r²SCAN run on asymmetric CSL boundary of fcc Cu with an N interstitial, Σ75, 52.2°, (3 -4 0)/(2 -11 10), ML-potential energy ranking 47 of 90 (1 = lowest energy), solute loading 1.04 atoms per nm² (remark: not checked against measurements; may depend on the cell's size) finished: impurity segregation energy from the most stable site in the copper bulk (negative if the impurity is bound) = -0.41 eV